{"compound": "LaMgTl", "space_group": "P-62m", "method": "r²SCAN", "states at the Fermi level per eV per atom of its element (La 5d)": 0.14, "states at the Fermi level per eV per atom of its element (La 4f)": 0.016, "states at the Fermi level per eV per atom of its element (Tl 6s)": 0.001, "states at the Fermi level per eV per atom of its element (Tl 6p)": 0.059}
{"compound": "LiPb2SbSe4", "space_group": "Imma", "method": "r²SCAN+rVV10", "absorption of a small sphere in water (400 to 700 nm) [μm²/μm³]": 11, "absorption of a small sphere in water (700 to 1350 nm) [μm²/μm³]": 2.0}
{"compound": "Rb2AgVSe4", "space_group": "Fddd", "method": "r²SCAN+rVV10", "mean electron effective mass [m_e]": 4.60}
{"compound": "Sc5HfCu6", "space_group": "Cmmm", "method": "r²SCAN", "nearest neighbours (Hf–Cu) [Å]": 2.74, "nearest neighbours (Sc–Cu) [Å]": 2.76}